First-principles data

transition-state theory on RPBE//r2SCAN+rVV10 run on amorphous SiO2 with 4.1 OH per nm², reaction O-H* + O-V(NMe2)3* → (O)2V(NMe2)2* + HNMe2 (later ligand exchange; following O-H* + V(NMe2)4 → O-V(NMe2)3* + HNMe2; the grafted V is bonded to one O of the surface), 1.45 nm² cell (remark: r2SCAN+rVV10 missed its lab check on barriers; a higher saddle may lie on the way; one patch of a glass that a learned potential made) finished: log10 of the rate constant of crossing the barrier in s⁻¹ (100 °C) = 6.5, log10 of the rate constant of crossing the barrier in s⁻¹ (200 °C) = 7.7, log10 of the rate constant of crossing the barrier in s⁻¹ (300 °C) = 8.5, log10 of the rate constant of crossing the barrier in s⁻¹ (400 °C) = 9.1